{"compound": "amorphous InGaZnO_x (In/Ga/Zn molar ratio 10/1/1)", "system": "interstitial H (charge -1; with two electrons trapped on metals)", "method": "r²SCAN", "remark": "not checked against measurements; a learned potential made the glass; with the core hole its sign may differ; most sites may ionize in a larger cell; some sites aren't minima in HSE06; most sites include a lasting rearrangement of the glass; most sites are probably less stable than at charge +1", "1σ spread over 30 sites of the initial-state O 1s core-level shift, site-averaged over non-hydroxyl O atoms within 4 Å of the defect, relative to those atoms without the defect [eV]": 0.08}
{"compound": "a-In-Zn-O (cation ratio In:Zn = 1:5)", "system": "O vacancy holding one H (charge -1; with two electrons trapped on metals)", "method": "r²SCAN", "remark": "not checked against measurements; a learned potential made the glass; with the core hole its sign may differ; most sites may ionize in a larger cell; some sites include a lasting rearrangement of the glass; most sites are probably less stable than at charge +1", "1σ spread of the initial-state O 1s core-level shift over 19 defect sites, each averaged over all O within 4 Å of the defect, referenced to the same atoms without the defect [eV]": 0.07}
{"compound": "amorphous InGaZnO_x (In/Ga/Zn molar ratio 1/1/2)", "system": "interstitial H (charge +1)", "method": "r²SCAN", "remark": "not checked against measurements; a learned potential made the glass; with the core hole its sign may differ; some sites include a lasting rearrangement of the glass", "1σ spread over 34 sites of the initial-state O 1s core-level shift, site-averaged over non-hydroxyl O atoms within 4 Å of the defect, relative to those atoms without the defect [eV]": 0.08}